Computed values

Cu (single atom) / free-standing 1L h-BN with one V_N by HSE06+rVV10 on r2SCAN+rVV10 geometries (remark: not checked against measurements; leaving the opening costs more) → through-sheet diffusion barrier from above, starting at the landing site 2.45 eV, crossing barrier from the lower face to the upper face, with the landed adatom as initial state 2.46 eV
Ga adatom on freestanding h-BN monolayer with a one-ring, six-atom pore, 6 rim atoms each bonded to one H by HSE06+rVV10 on r2SCAN+rVV10 geometries (remark: not checked against measurements) → trans-sheet penetration energy barrier measured from the as-landed position 0.97 eV, cross-layer diffusion barrier from the global-minimum site 1.14 eV
one Ti atom on suspended single-layer 1H-NbS₂ with two vertically aligned S vacancies, one per face by RPBE on rev-vdW-DF2 geometries (remark: not checked against measurements; a trap on the path costs more to leave) → trans-sheet penetration energy barrier measured from the as-landed position 1.67 eV
one V atom on free-standing monolayer h-BN with a single B vacancy whose 3 rim atoms are replaced by O by rev-vdW-DF2 on r2SCAN+rVV10 geometries (remark: not checked against measurements; assumes that the spin changes freely) → trans-sheet penetration energy barrier measured from the as-landed position 1.77 eV
Cd single atom on free-standing graphene with a V_C defect whose 3 nearest-neighbour atoms are substituted by N by rev-vdW-DF2 on r2SCAN+rVV10 geometries (remark: not checked against measurements) → trans-sheet penetration energy barrier measured from the as-landed position 4.67 eV
one V adatom on free-standing monolayer 1H-MoS₂ with a 21.8° pentagon-heptagon tilt boundary containing S-S bonds by r2SCAN+rVV10 (remark: not checked against measurements; a trap on the path costs more to leave; leaving the opening costs more) → trans-sheet penetration energy barrier measured from the as-landed position 0.08 eV
lone W atom on a substrate-free pristine InSe single layer by RPBE on r2SCAN+rVV10 geometries (remark: not checked against measurements; a trap on the path costs more to leave) → trans-sheet penetration energy barrier measured from the as-landed position 0.26 eV
lone Cr atom on a substrate-free pristine InSe single layer by rev-vdW-DF2 on r2SCAN+rVV10 geometries (remark: not checked against measurements; the top is a crossing of two electronic states) → trans-sheet penetration energy barrier measured from the as-landed position 0.67 eV, cross-layer diffusion barrier from the global-minimum site 0.81 eV
single Fe atom on freestanding 1H-phase WS₂ monolayer with both S atoms removed from each of two neighbouring columns by rev-vdW-DF2 on r2SCAN+rVV10 geometries (remark: not checked against measurements; assumes that the spin changes freely) → trans-sheet penetration energy barrier measured from the as-landed position 1.77 eV
single Sr atom on free-standing monolayer 1H-TaS₂ with a single Ta vacancy by rev-vdW-DF2 (remark: not checked against measurements; a trap on the path costs more to leave; the highest hop lies on one face, not in the crossing) → trans-sheet penetration energy barrier measured from the as-landed position 0.88 eV
one Sn atom on suspended single-layer 1H-TaS₂ with two vertically aligned S vacancies, one per face by r2SCAN+rVV10 on rev-vdW-DF2 geometries (remark: not checked against measurements; noisy, as this method makes the sheet falsely magnetic) → trans-sheet penetration energy barrier measured from the as-landed position 2.00 eV
single titanium atom on free-standing graphene with a divacancy whose 4 rim atoms alternate N, O, N, ... by RPBE on r2SCAN+rVV10 geometries (remark: not checked against measurements; leaving the opening costs more) → trans-sheet penetration energy barrier measured from the as-landed position 0.53 eV